First-principles data

compound, symmetry, system, functional, result
Sn3Pd2Ca3(010) surface, C2/m, 6.9 Å film, PET-OMAD-S (machine-learned potential), surface energy 1.0 J/m2
Ca2AuGa, Amm2, "(110) surface, 9.1 Å film", r2SCAN meta-GGA, work function 3.2 eV